Calculated properties

According to WC, AlB3P3As [Pm] has an electron effective mass of 0.34 electron masses.

At the HISS level, Sb4Te4SeS [P2/m] shows a calculated smallest direct gap of 0.539 eV.